Computed values

HSE06 on r2SCAN geometries gives a Zn atom (bonded to 4 O; 3.85 Å from the defect) at an O vacancy holding one H (charge -1; as H on metal; the missing O was bonded to 2 In and 2 Ga; nearest metals Ga at 1.8 Å, Ga at 2.3 Å, In at 2.5 Å, Zn at 3.4 Å and In at 3.5 Å) in amorphous InGaZnO₄ generated with a cooling rate of 270 K/ps (remark: such values missed their lab check; a learned potential made the glass; the structure isn't a minimum in HSE06; it may ionize in a larger cell; metals trap two of the electrons, and in HSE06 such forms are almost never as stable as charge +1; includes a lasting rearrangement of the glass) a zinc-67 quadrupolar coupling C_Q of 19.8 MHz.